| Crystal | Case | Method | Remark | Result |
|---|---|---|---|---|
| silanol-terminated SiO₂ (α-cristobalite, (101) face) with 4.9 single ≡Si–OH sites per nm² | Si atom (in a molecule with no bond to the surface; bonded to O and 3 C) of intact adsorbed SiMe3(OMe), surface coverage 0.61 nm⁻² | HSE06 ΔSCF on r2SCAN+rVV10 geometries | its lab check passed, but had no case like this | Si 2p3/2 BE (vs. E_vac of the adsorbate-free surface, one-point calibration to experiment) 106.51 eV; ΔBE(Si 2p3/2) vs. the substrate peak -2.18 eV |
| dissociation of adsorbed Sc(N(CH₃)₂) into adsorbed Sc and adsorbed N(CH₃)₂ on Al/Sc-terminated Al₃Sc(111) | - | rev-vdW-DF2 | this method puts whole depositions too far uphill | surface reaction energy ΔE, each adsorbate in its own cell 0.91 eV |